r²SCAN+rVV10 predicts that the Nb(110) [Im-3m]/ZnSe(110) [F-43m] interface (remark: this method failed a lab check: work of separation) has a work of separation per unit area of 2.14 J/m2.
r²SCAN+rVV10 predicts that the SrTe(100) [Fm-3m]/Ba<sub>3</sub>As<sub>14</sub>(001) [P2<sub>1</sub>/c] interface has a work of separation per unit area of 0.265 J/m2, a minimum distance across the interface d<sub>min</sub> of 3.19 angstrom and an interfacial dipole of -0.245 eV.
r²SCAN+rVV10 gives Fm-3m KF(100) on R-3m RbLuSe2(10-14) a work of separation per unit area of 0.422 J/m2, a minimum distance across the interface d<sub>min</sub> of 2.13 angstrom and an interfacial dipole of -1.70 eV.
r²SCAN+rVV10 predicts that P4/nmm PbClF(001) on Imma MgB7(010) has a work of separation per unit area of 0.968 J/m2, a minimum distance across the interface d<sub>min</sub> of 1.90 angstrom and an interfacial dipole of 0.850 eV.
r²SCAN+rVV10 predicts that the SrO(100) [Fm-3m]/LuNbO<sub>4</sub>(010) [C2/c] interface has a work of separation per unit area of 0.855 J/m2, a minimum distance across the interface d<sub>min</sub> of 2.32 angstrom and an interfacial dipole of -2.82 eV.
r²SCAN+rVV10 gives the VN(100) [Fm-3m]/YPtSb(100) [F-43m] interface (remark: this method failed a lab check: work of separation) a work of separation per unit area of 1.44 J/m2.
r²SCAN+rVV10 gives the BP(111)B [F-43m]/YOF(0001) [R-3m] interface a work of separation per unit area of 0.396 J/m2, a minimum distance across the interface d<sub>min</sub> of 3.01 angstrom and an interfacial dipole of 0.0143 eV.
r²SCAN+rVV10 gives the InSb(110) [F-43m]/In<sub>4</sub>Te<sub>3</sub>(010) [Pnnm] interface a work of separation per unit area of 0.365 J/m2, a minimum distance across the interface d<sub>min</sub> of 3.00 angstrom and an interfacial dipole of 0.233 eV.
r²SCAN+rVV10 predicts that Fm-3m KBr(100) on Fm-3m LiH(100) has a work of separation per unit area of 0.223 J/m2, a minimum distance across the interface d<sub>min</sub> of 2.79 angstrom and an interfacial dipole of -0.0163 eV.
r²SCAN+rVV10 gives Fm-3m NiSi2(111) on F-43m BAs(111)A, fit 3 (remark: this method failed a lab check: work of separation) a work of separation per unit area of 2.13 J/m2.
r²SCAN+rVV10 predicts that the LaRh(010) [Cmcm]/AlInP<sub>2</sub>(001) [P-4m2] [zincblende (100)] interface (remark: this method failed a lab check: work of separation) has a work of separation per unit area of 1.77 J/m2.
r²SCAN+rVV10 predicts that the PdS(101) [P4<sub>2</sub>/m]/LaAlO<sub>3</sub>(110) [Pm-3m] interface has a work of separation per unit area of 1.03 J/m2, a minimum distance across the interface d<sub>min</sub> of 2.01 angstrom and an interfacial dipole of 1.14 eV.
r²SCAN+rVV10 predicts that the CdSe(110) [F-43m]/AlInAs<sub>2</sub>(100) [P-4m2] [zincblende (110)] interface has a work of separation per unit area of 1.43 J/m2, a minimum distance across the interface d<sub>min</sub> of 2.44 angstrom and an interfacial dipole of -0.132 eV.
r²SCAN+rVV10 gives Pnma TlAgTe(100) on P-3m1 AgScSe2(10-12) a work of separation per unit area of 0.683 J/m2, a minimum distance across the interface d<sub>min</sub> of 2.73 angstrom and an interfacial dipole of -0.778 eV.
r²SCAN+rVV10 predicts that the Nb<sub>2</sub>GaC(0001) [P6<sub>3</sub>/mmc]/PtGe(101) [Pnma] interface has a work of separation per unit area of 4.20 J/m2, a minimum distance across the interface d<sub>min</sub> of 2.57 angstrom and a contact potential V<sub>c</sub> of -0.264 eV.
r²SCAN+rVV10 predicts that Fe(110)/bixbyite-type In<sub>2</sub>O<sub>3</sub>(110) (remark: this method failed a lab check: a work of adhesion's change between two substrates) has an interface separation energy of 2.30 J/m2, a work of adhesion (capped at twice the metal surface energy) of 2.30 J/m2 and a Young–Dupré contact angle of 101 deg.
r²SCAN+rVV10 predicts that the YbIn(100) [Pm-3m]/In(110) [I4/mmm] interface has a work of separation per unit area of 1.82 J/m2, a minimum distance across the interface d<sub>min</sub> of 3.12 angstrom and a contact potential V<sub>c</sub> of -1.08 eV.
r²SCAN+rVV10 predicts that the K(110) [Im-3m]/MgAu(110) [Pm-3m] interface has a work of separation per unit area of 0.862 J/m2, a minimum distance across the interface d<sub>min</sub> of 3.17 angstrom and a contact potential V<sub>c</sub> of -1.77 eV.
r²SCAN+rVV10 predicts that F-43m ZnTe(111)B on I222 Ag2BaSnSe4(010) has a work of separation per unit area of 0.412 J/m2, a minimum distance across the interface d<sub>min</sub> of 2.40 angstrom and an interfacial dipole of 0.981 eV.
r²SCAN+rVV10 gives the Co(110) [Fm-3m]/B<sub>6</sub>P(10-11) [R-3m] interface (remark: this method failed a lab check: work of separation) a work of separation per unit area of 3.42 J/m2.
r²SCAN+rVV10 predicts that the RbF(100) [Fm-3m]/LaCuO<sub>2</sub>(01-12) [R-3m] interface has a work of separation per unit area of 0.563 J/m2, a minimum distance across the interface d<sub>min</sub> of 2.63 angstrom and an interfacial dipole of -1.98 eV.
r²SCAN+rVV10 gives the Sr(0001) [P6<sub>3</sub>/mmc]/TiTc(111) [Pm-3m] interface a work of separation per unit area of 2.37 J/m2, a minimum distance across the interface d<sub>min</sub> of 3.24 angstrom and a contact potential V<sub>c</sub> of -1.64 eV.
r²SCAN+rVV10 gives the MgBr<sub>2</sub>(0001) [P-3m1]/Ag<sub>2</sub>BaGeS<sub>4</sub>(100) [I-42m] interface a work of separation per unit area of 0.174 J/m2, a minimum distance across the interface d<sub>min</sub> of 3.52 angstrom and an interfacial dipole of -0.226 eV.
r²SCAN+rVV10 gives the NaInSe<sub>2</sub>(10-11) [R-3m]/RbTmS<sub>2</sub>(0001) [R-3m] interface a work of separation per unit area of 0.828 J/m2, a minimum distance across the interface d<sub>min</sub> of 2.68 angstrom and an interfacial dipole of 2.52 eV.